Calculated properties

NbTiSSe3 [No. 156]
functional: r²SCAN+D3(BJ)
remark: without LO-TO splitting
highest Γ-point phonon frequency: 367 1/cm

ScSbO4 [No. 88]
functional: HSE06 hybrid DFT
volume per atom: 11.1 Å³ per atom

TlMgInCl6 [No. 149]
functional: TASK
remark: doubtful
electron effective mass: 1.84 m_0

ordered Zn0.5Cd0.5O [No. 115]
functional: r²SCAN+D3(BJ)
volume per atom: 13.8 Å³ per atom